Computed values

Compound	Space group	Case	Method	Strain energy per atom [meV/atom]	Average in-plane normal stress (+ tensile, − compressive) [GPa]
C15 ZrCo2	Fd-3m	+1.5% biaxial strain in the (001) plane, other dimensions held	EAM (force field)	6.653	4.934
Al5Co4Pt	P4/mmm	biaxial ε∥ = +0.8%, (001) plane	SevenNet-l3i5 (machine-learned potential)	0.854	1.427